At the hybrid DFT (HSE06) level, N_O near the a-Al2O3/a-In3GaZn2O8 interface (0.1 Å from interface 1 in a-In3GaZn2O8, coordinated by 1 Al, 1 Ga and 1 In) (remark: one site in one model; a metastable level; the glass itself may hold the carrier; not converged with the cell's size; this method missed its lab check; includes rebonding) shows a mass-weighted structural difference between the equilibrium geometries in charge states +1 and 0 of 14.5 amu^½ Å.